A (110)-oriented surface of CsTlClI [P4mm] (film 10.3 angstroms in thickness) was studied in WC, where its E_vac − E_CBM equals 2.11 eV.
A sheet of 1T-Sc2CCl2 (number of layers: 1) was studied in HSEsol, where its ionisation energy equals 6.43 eV.
A (0001)-oriented surface of corundum-type Ga2O3 (film 9.1 angstroms in thickness) was studied in HSE06@PBE, where its calculated VBM–CBM gap equals 4.27 eV. Measurements on bulk Ga2O3 (α, corundum, R-3c) find a band gap of 5.1 eV.
Within PBEsol, a (10-10)-oriented surface of HfTa2C3 [P-3m1] (film 8.3 angstroms in thickness) is found to have a density of electronic states g(E) within roughly 0.2 eV on either side of the Fermi level of 0.349 states/eV per atom.
S substituting for Se (S_{Se}) (next to 3 Cd and 3 Sn) in SnCd2Se2Te [P3m1] (1 out of 8) was studied in PET-OMat-S (machine-learned potential), where its substitutional energy equals 0.06 eV.
In5P3As2 [R3m] was studied in PET-MAD-S 1.6 (machine-learned potential), where its single-crystal elastic constant C44 equals 23.93 GPa, its νH equals 0.305, its Vickers hardness (empirical model) equals 4.127 GPa, its polycrystalline P-wave velocity equals 4.388 km/s, its transverse elastic wave velocity in the polycrystal equals 2.322 km/s and its elastic Debye temperature θD equals 258.4 K.
A (110)-oriented surface of chalcopyrite CdGeAs2 (film 6.3 angstroms in thickness) was studied in PBEsol, where its γ_surf equals 0.59 J/m2.
Within PBEsol, a neutral missing C atom (v_{C}) in Ge7C [P-43m] (simulation box of 32 atoms) is found to have a density of electronic states g(E) within roughly 0.4 eV on either side of the Fermi level of 0.289 states/eV per atom.